* Li2ScGaSe2Te2 (space group P1): PBEsol hole effective mass (harmonic mean over directions) 0.614 mₑ
* Pb4ZnSeTe4 (space group R3m): AM05 hole effective mass (harmonic mean over directions) 0.507 mₑ
* O2ClF (space group Cc): r²SCAN+D3(BJ) hole effective mass (harmonic mean over directions) 3.606 mₑ
* Sn2Ta2O7 (space group C2/m), +2% biaxial strain in the (001) plane: PBEsol hole effective mass (harmonic mean over directions) 0.888 mₑ, strain energy Es 5.265 meV per atom, mean biaxial stress (tension positive) 3.191 GPa
* HfTiO4 (space group Pm), on the lattice of HfZrO4: TASK (remark: doubtful) hole effective mass (harmonic mean over directions) 1.331 mₑ
* MgPbHg6Se8 (space group Pm): r2SCAN (remark: doubtful) hole effective mass (harmonic mean over directions) 1.091 mₑ
* RbY2TlSe4 (space group P-6m2), -1% biaxial strain in the (11-20) plane: LAK hole effective mass (harmonic mean over directions) 0.835 mₑ
* C4H8N10S8 (space group P-1): rVV10 (remark: doubtful) hole effective mass (harmonic mean over directions) 2.562 mₑ